{"formula": "O dangling bond with three Hf back bonds close to the interface of amorphous HfO2 on monolayer MoS2", "case": "z = 1.5 Å into amorphous HfO2, with z = 0 at interface 2", "xc": "HSE06+D3(BJ)", "remark": "one site in one model; a metastable level; this method missed its lab check", "thermodynamic charge transition level ε(0/-1) relative to the valence band maximum of monolayer MoS2 [eV]": 0.37, "transition level below conduction band of monolayer MoS2 (0/-1) [eV]": 1.75, "0/-1 CTL referenced to the VBM of amorphous HfO2 [eV]": 1.27, "separation between the amorphous HfO2 conduction-band edge and the 0/-1 trap level, E_C − E_t [eV]": 4.28}